| formula | space group | theory | result |
|---|---|---|---|
| PbBi6Te10 | R-3m | r2SCAN+rVV10 | CV at 50 K 272 J/(mol K); CV at 100 K 374 J/(mol K); CV at 200 K 411 J/(mol K); CV at 298 K 418 J/(mol K); CV at 600 K 423 J/(mol K); CV at 1000 K 423 J/(mol K) |
| YbPb | P4/mmm | DFT-r2SCAN | λep 0.26; proportion of the total e-ph coupling strength λ carried by the three lowest-lying branches 67 %; superconducting Tc 0.00 K; Tc^aniso 0.00 K; Sommerfeld constant γ including the electron-phonon factor (1 + λ) 3.9 mJ/(K² mol of formula units); Fermi-level density of states g(EF) summed over spin 0.65 per eV per atom |